At the GGA-PBE level, TiNiCoAl (P4mm) shows a density of electronic states g(E) within roughly 0.2 eV on either side of the Fermi level of 0.800 states/eV per atom, a ⟨v$_F$⟩ of 2.666 10⁵ m/s, a DOS spin polarization near E$_F$ of 8.28 %, a maximum local spin moment of 0.714 μB, a direction-averaged Drude plasma frequency of 3.862 eV and an intraband plasma frequency ω$_p$ (E ∥ ab) of 3.954 eV.
According to r²SCAN, MoSnS$_3$Se (P3m1) (remark: doubtful) has a density of electronic states g(E) within roughly 0.2 eV on either side of the Fermi level of 0.165 states/eV per atom.
According to GGA-PBEsol, Zr$_2$CP (P4/mmm) has a density of electronic states g(E) within roughly 0.2 eV on either side of the Fermi level of 0.323 states/eV per atom, a ⟨v$_F$⟩ of 7.063 10⁵ m/s, an isotropic shear modulus μ (Hill approximation) of 119.4 GPa, an E$_{VRH}$ of 293.1 GPa, an elastic constant C$_{11}$ of 330.4 GPa and an elastic constant C$_{12}$ of 144.4 GPa.
At the GGA-PBEsol level, La2Hg (P63/mmc) shows a density of electronic states g(E) within roughly 0.2 eV on either side of the Fermi level of 1.360 states/eV per atom.
According to LAK, Ag$_5$CuSn$_2$ (Pm) (remark: doubtful: the k-mesh, or the interpolation on it, may be too coarse) has a density of electronic states g(E) within roughly 0.2 eV on either side of the Fermi level of 0.235 states/eV per atom.
According to GGA-PBEsol, Ba2BiNbO6 (P4/mmm) (on the lattice of Pb2BiNbO6) has a density of electronic states g(E) within roughly 0.2 eV on either side of the Fermi level of 0.137 states/eV per atom.
At the rVV10 level, Mg$_6$LuSc (P$\bar{6}$m2) (+1.8% shear deformation between [11$\bar{2}$0] and [0001]) shows a density of electronic states g(E) within roughly 0.2 eV on either side of the Fermi level of 0.872 states/eV per atom, an elastic strain energy of 0.425 meV/atom and a τ$_{shear}$ of 0.337 GPa.
According to GGA-PBEsol, AlTa3 (R-3m) has a density of electronic states g(E) within roughly 0.2 eV on either side of the Fermi level of 0.837 states/eV per atom and a ⟨v$_F$⟩ of 4.421 10⁵ m/s.
According to r²SCAN, PdAuAgCd (R$\bar{3}$m) (under an applied pressure of 5 GPa) has a density of electronic states g(E) within roughly 0.2 eV on either side of the Fermi level of 0.317 states/eV per atom.
According to r²SCAN, Ag3CuIn4 (Pmm2) (+0.75% biaxial strain in the (001) plane) has a density of electronic states g(E) within roughly 0.2 eV on either side of the Fermi level of 0.329 states/eV per atom, an elastic strain energy of 0.639 meV/atom and a direction-averaged in-plane stress σ$_{ip}$ (positive for tension) of 0.441 GPa.
According to rSCAN, an ultrathin sheet of PbGeCTe (-2% equibiaxial in-plane strain) (remark: doubtful) has a density of electronic states g(E) within roughly 0.2 eV on either side of the Fermi level of 0.212 states/eV per atom.
According to LAK, IrPtGeSi (Pm) (-3% biaxial strain in the (001) plane) has a density of electronic states g(E) within roughly 0.2 eV on either side of the Fermi level of 0.137 states/eV per atom.
According to GGA-PBE, Si$_5$C$_3$Ge$_2$ (Imm2) has a density of electronic states g(E) within roughly 0.2 eV on either side of the Fermi level of 0.180 states/eV per atom.
At the GGA-PBEsol level, Mn2Ir3Au3 (P-4m2) shows a density of electronic states g(E) within roughly 0.2 eV on either side of the Fermi level of 0.855 states/eV per atom, a DOS spin polarization near E$_F$ of 41.83 % and a maximum local spin moment of 3.774 μB.
At the GGA-PBEsol level, Ti$_2$HfCN$_2$ (I4/mmm) shows a density of electronic states g(E) within roughly 0.2 eV on either side of the Fermi level of 0.367 states/eV per atom, an isotropic shear modulus μ (Hill approximation) of 196.4 GPa, an E$_{VRH}$ of 476.4 GPa, an elastic constant C$_{11}$ of 503.2 GPa, an elastic constant C$_{12}$ of 178.5 GPa and an elastic constant C$_{13}$ of 120.6 GPa.
At the r²SCAN level, WAsBr (P$\bar{6}$m2) shows a density of electronic states g(E) within roughly 0.2 eV on either side of the Fermi level of 0.683 states/eV per atom.
According to r²SCAN, CuSrLaTeO$_6$ (F$\bar{4}$3m) (remark: doubtful) has a density of electronic states g(E) within roughly 0.2 eV on either side of the Fermi level of 0.082 states/eV per atom.
At the GGA-PBE level, Pt$_3$Se$_4$Te$_2$ (P3m1) shows a density of electronic states g(E) within roughly 0.2 eV on either side of the Fermi level of 0.298 states/eV per atom.
According to r²SCAN, Y$_2$NiSiS$_6$ (P4/mmm) has a density of electronic states g(E) within roughly 0.2 eV on either side of the Fermi level of 0.320 states/eV per atom.
According to rSCAN, ordered ReS0.5Te1.5 (P3m1, no. 156) has a density of electronic states g(E) within roughly 0.2 eV on either side of the Fermi level of 0.958 states/eV per atom.
At the r²SCAN level, RuNiGe$_2$ (P4/mmm) (+5.4% shear deformation between [110] and [001]) shows a density of electronic states g(E) within roughly 0.2 eV on either side of the Fermi level of 0.458 states/eV per atom, a ⟨v$_F$⟩ of 4.452 10⁵ m/s, an elastic strain energy of 3.961 meV/atom and a τ$_{shear}$ of 1.929 GPa.
At the r2SCAN+D3(BJ) level, InGa$_2$SbBi$_2$ (P3m1) (+1.5% biaxial (0001) strain at constant perpendicular cell length) shows a density of electronic states g(E) within roughly 0.2 eV on either side of the Fermi level of 0.054 states/eV per atom, an elastic strain energy of 4.672 meV/atom and a direction-averaged in-plane stress σ$_{ip}$ (positive for tension) of 1.521 GPa.
At the DFT-LDA level, NaRbNbSe2 (P3m1) shows a density of electronic states g(E) within roughly 0.2 eV on either side of the Fermi level of 0.543 states/eV per atom.
According to r²SCAN, SrCd (Pm$\bar{3}$m) has a density of electronic states g(E) within roughly 0.2 eV on either side of the Fermi level of 0.686 states/eV per atom and a ⟨v$_F$⟩ of 6.313 10⁵ m/s.